First-principles data

At the DFT-PBEsol level, rhombohedral Cu3 La1 (R-3m, No. 166) shows a volume per atom of 18.1 Å3/atom.

According to DFT (LDA), tetragonal O1 Rb4 Se1 (P4/mmm, No. 123) (remark: without LO-TO splitting) has a highest Γ-point phonon frequency of 209 1/cm.

At the HSE12s level, vulcanite cupric telluride shows a calculated energy gap of 0.00 eV.

According to DFT (r2SCAN), orthorhombic K2 Li2 Te4 Ti1 (C222, No. 21) has a calculated energy gap of 1.31 eV.